Computed values

Formula & Symmetry & System & Method & Result \\
\hline
Ac2MnSbS6 & P21/c & - & DFT (r2SCAN) & ΔH$_f$ -1.57 eV per atom \\
C$_4$H$_4$N$_8$O$_2$ & P2$_1$/c, monoclinic & - & r2SCAN+rVV10 & 2p orbital population per C atom (occupied states) 2.1; C 2p-band center vs. VBM (occupied states) -6.21 eV; 1s orbital population per H atom (occupied states) 0.6; H 1s-band center vs. VBM (occupied states) -7.78 eV; 2p orbital population per O atom (occupied states) 4.7; O 2p-band center vs. VBM (occupied states) -3.34 eV \\
Ir$_2$Na$_2$PtSe$_6$ & C2/m, monoclinic & - & DFT (r2SCAN) & hull distance 14 meV atom⁻¹; E$_{coh}$ 4.05 eV per atom; ρ$_{calc}$ 7.37 g cm⁻³; SOC-corrected formation energy -0.656 eV per atom \\
Sr2Rh12P7 & P-3 & - & DFT (r2SCAN) & imaginary part of the interband dielectric function at 0.5 eV 48; imaginary part of the interband dielectric function at 0.75 eV 33; imaginary part of the interband dielectric function at 1 eV 32; imaginary part of the interband dielectric function at 1.25 eV 28; imaginary part of the interband dielectric function at 1.5 eV 27; imaginary part of the interband dielectric function at 2 eV 22 \\
Cu$_2$FeO$_4$Sc & P-3m1, trigonal & - & r2SCAN+U & average on-site plus induced spin moment μ$_s$ per Fe 5 μB \\
CsIr2Sb2 & I4/mmm & - & r2SCAN+rVV10 & real part of the relative permittivity at 633 nm 9.5; ε$_2$ at 633 nm 13 \\
Ti6Fe5Ge & Immm & - & DFT (r2SCAN) & titanium 3d density of states at the Fermi energy per eV per titanium atom 0.36; iron 3d density of states at the Fermi energy per eV per iron atom 0.46; germanium 4s density of states at the Fermi energy per eV per germanium atom 0.014; germanium 4p density of states at the Fermi energy per eV per germanium atom 0.13 \\
CuHfSn & P6$_3$mc, hexagonal & - & DFT (r2SCAN) & hafnium 5d density of states at the Fermi energy per eV per hafnium atom 0.71; copper 3d density of states at the Fermi energy per eV per copper atom 0.082; tin 5s density of states at the Fermi energy per eV per tin atom 0.007; tin 5p density of states at the Fermi energy per eV per tin atom 0.076 \\
Ir$_3$Sr & R-3m, rhombohedral & - & DFT (r2SCAN) & R at λ = 450 nm 59 %; R at λ = 550 nm 64 %; R at λ = 633 nm 65 %; R at λ = 650 nm 66 % \\
Mg$_6$RhSb$_2$ & P-62m, hexagonal & - & DFT (r2SCAN) & shear modulus 20.6 GPa; Young's modulus 54.9 GPa; ν 0.33; ρ$_{calc}$ 4.19 g cm⁻³; bulk modulus of elasticity 54.0 GPa; universal anisotropy factor A$_U$ 0.15 \\
LaPd$_4$Si$_2$ & P4$_2$/mnm, tetragonal & - & DFT (r2SCAN) & theoretical electronic band gap 0.00 eV \\
Bi$_4$RhTe & C2/c, monoclinic & - & r2SCAN+rVV10 & electronic density of states at the Fermi level N(E$_F$) 0.40 per eV per atom \\
F$_4$MgYb & C2/c, monoclinic & - & DFT (r2SCAN) & volume-normalised absorption cross-section of a small spherical particle in water over 400–700 nm 3.9 μm²/μm³; volume-normalised absorption cross-section of a small spherical particle in water over 700–1350 nm 1.2 μm²/μm³ \\
AuCrTi$_2$ & P4/mmm, tetragonal & - & DFT (r2SCAN) & volume-normalised absorption cross-section of a small spherical particle in water over 400–700 nm 10 μm²/μm³; volume-normalised absorption cross-section of a small spherical particle in water over 700–1350 nm 5.5 μm²/μm³ \\
CrNiTi$_2$ & P4/mmm, tetragonal & - & DFT (r2SCAN) & Ti magnetic moment -0.35 μB; Cr magnetic moment 1.52 μB; Ni magnetic moment -0.12 μB \\
Sr2PbCdCl8 & P2/m & - & r2SCAN+rVV10 & hull distance 72 meV atom⁻¹; E$_{coh}$ 3.69 eV per atom; ρ$_{calc}$ 3.62 g cm⁻³; SOC-corrected formation energy -2.090 eV per atom \\
CdF$_6$KTl & P312, trigonal & - & DFT (r2SCAN) & volume 18.3 Å^3/atom \\
BPtV & Cmcm, orthorhombic & - & DFT (r2SCAN) & CIELAB lightness L* 82; CIE a* -1; CIE b* 3; C* (CIELAB color) 3 \\
AuCl$_8$Fe$_2$Rb & P-1, triclinic & - & r2SCAN+U+rVV10 & ΔH$_f$ -1.09 eV per atom \\
MnRb$_2$SSe$_2$ & P-1, triclinic & - & r2SCAN+rVV10 & conduction-band density-of-states effective mass 10 m0; effective density of states in the conduction band at 300 K 8.2e+20 cm⁻³; spacing of the two lowest conduction bands in the spin channel of the CBM 0.00 eV; effective hole mass 8.7 m0; m*$_{DOS}$,h 8.3 m0; 300 K effective density of valence-band states N$_V$ 6e+20 cm⁻³ \\
rubidium dysprosium sulfate (RbDy(SO$_4$)$_2$) & Pnna, orthorhombic & - & DFT (r2SCAN) & valence-band separation E$_{v1}$ − E$_{v2}$ 0.00 eV \\
MgPt$_2$Zr$_2$ & P4/mbm, tetragonal & - & DFT (r2SCAN) & real part of the relative permittivity at 633 nm -1.1; ε$_2$ at 633 nm 20 \\
GeIrLi & P4/nmm, tetragonal & - & DFT (r2SCAN) & average Li Bader charge 0.88 e; average Ir Bader charge -0.87 e; average Ge Bader charge -0.01 e \\
Cr$_2$InO$_8$Rb & C2/m, monoclinic & - & DFT (r2SCAN) & hull distance 0.0 meV atom⁻¹; E$_{coh}$ 4.68 eV per atom; ρ$_{calc}$ 3.53 g cm⁻³ \\
As$_4$Cd$_2$Cu$_2$Sr$_3$ & P-3m1, trigonal & - & DFT (r2SCAN) & valence-band separation E$_{v1}$ − E$_{v2}$ 0.00 eV \\
FeP$_6$Pd & C2/m, monoclinic & - & DFT (r2SCAN) & 3d orbital population per Fe atom (occupied states) 7.1; E$_F$-referenced center of mass of the occupied Fe 3d partial DOS -2.28 eV; 4d orbital population per Pd atom (occupied states) 8.9; E$_F$-referenced center of mass of the occupied Pd 4d partial DOS -5.24 eV; 3p orbital population per P atom (occupied states) 3.4; E$_F$-referenced center of mass of the occupied P 3p partial DOS -4.75 eV \\
Al$_3$SiSr$_2$ & Pmm2, orthorhombic & - & DFT (r2SCAN) & volume 26.6 Å^3/atom \\
InMo6Se4S4 & P1 & - & DFT (r2SCAN) & indium 5s density of states at the Fermi energy per eV per indium atom 0.069; indium 5p density of states at the Fermi energy per eV per indium atom 0.059; molybdenum 4d density of states at the Fermi energy per eV per molybdenum atom 0.84; selenium 4p density of states at the Fermi energy per eV per selenium atom 0.28; sulfur 3p density of states at the Fermi energy per eV per sulfur atom 0.23 \\
EuO$_6$PtSr$_2$ & P2$_1$/c, monoclinic & - & DFT (r2SCAN) & electronic density of states at the Fermi level N(E$_F$) 0.50 per eV per atom \\
As$_2$Te$_5$ & C2/m, monoclinic & - & r2SCAN+rVV10 & elastic constant C$_{46}$ -12.3 GPa \\
Rh$_3$Sb$_2$Sn$_2$ & P2$_1$/c, monoclinic & Mössbauer hyperfine parameters of 121Sb & DFT (r2SCAN) & antimony isomer shift referenced to InSb -0.05 mm/s; Sb quadrupole coupling constant -12.29 mm/s; V$_{zz}$ at the Sb nucleus 28.0 ×10²¹ V/m²; antimony electric field gradient (EFG) asymmetry parameter 0.30 \\
GePRu$_2$Y & I4mm, tetragonal & - & DFT (r2SCAN) & real part of the relative permittivity at 633 nm 6.9; ε$_2$ at 633 nm 13 \\